Computed values

otherwise H-covered Si(110), reaction B(CH3)3(g) → B(CH3)2* + CH3* (dissociative adsorption) at two bonded surface atoms (bare Si and bare Si), 1.25 nm² cell by r2SCAN+rVV10 → TS distance between the B and Si atoms that become bonded 2.22 Å, TS distance between the C and Si atoms that become bonded 2.29 Å, transition-state interatomic distance of the B–C bond broken in the reaction 1.71 Å, lower bound on the TS imaginary frequency 97 cm⁻¹